Calculated properties

Formula & Case & Theory & Remark & Lower bound on the transition state's imaginary frequency [cm-1] \\
\hline
dimerized Si(100)-(2×1) with one terminal Si-H bond per dimer atom & etch step Br2(g) → Br (held as an anion, near the surface but with no covalent bond to it) + Br (on a further Si and a further Si), with the surface's Si-Si parted (the first reaction of Br2 near the Si-Si back bond of (*Si)2(*SiH)SiBr), 1.18 nm² cell & r2SCAN+rVV10 & so low a frequency is only rough & 47 \\
AlN(10$\bar{1}$0) (clean surface) & etch step CF4(g) → CF2 (on 1 N) + 2 F (each on 1 Al), with the surface's Al-N formed, and Al-N parted (CF4 breaking its C-F bond), 0.93 nm² cell & r2SCAN+rVV10 & crowded by its periodic images; so low a frequency is only rough & 169 \\